First-principles data

According to RPBE on rescaled rev-vdW-DF2 geometries, P diffusion into the Al-terminated RuAl(100) surface (1.4 P atoms/nm², from the most stable surface site to the most stable site 2.15–4.3 Å below the surface) (remark: not checked against measurements; the saddle leads to a state with a displaced host atom) has an overall barrier (without zero-point energy) of 4.02 eV.
At the RPBE//r²SCAN+rVV10 level, the ligand transfer F* + Al(CH3)3 → CH3* + AlF(CH3)2, which hands CH3 to a top In atom (originally bonded to 3 O and 3 F; already with 2 CH3 in place of as many F; already 2.7 Å from its original site) on fluorinated bixbyite In2O3(111), with 3.4 F per nm² (1.78 nm² cell) (remark: r2SCAN+rVV10 missed its lab check on barriers; a higher saddle may lie on the way; other bonds change too; the reagent may bind far more strongly at the surface's O) shows an overall barrier (largest rise from any state to a later one, desorption included) of 1.45 eV.
According to rev-vdW-DF2//r²SCAN+rVV10, the ligand transfer F* + Hacac → acac* + HF, which hands acac to a top Sc atom (originally bonded to 6 F) on sixfold-coordinated site on ScF3(100) (lateral cell area of 1.62 nm²) (remark: r2SCAN+rVV10 missed its lab check on barriers; a higher saddle may lie on the way; a lower path may exist; a more strongly bound state lies off this path; the barrier may be largely the molecule's release from another site; the saddle covers only part of the step) has an overall barrier (largest rise from any state to a later one, desorption included) of 0.90 eV.
According to HSE06-D3(BJ)//r²SCAN+rVV10, the etch step (*O)3Si(NH2) + HF(g) + H2O(g) → (*O)2SiF(NH2) + *OH + H2O(g) (HF breaking the Si-O back bond, with H2O as the proton's relay) on α-cristobalite SiO2(101) with 4.9 NH2 per nm² (1.63 nm² cell) (remark: r2SCAN+rVV10 missed its lab check on barriers; a better way to the gas may need less; a lower path may exist; the surface is metastable, as it has a lower form) has an overall barrier (largest rise from any state to a later one, desorption included) of 1.81 eV.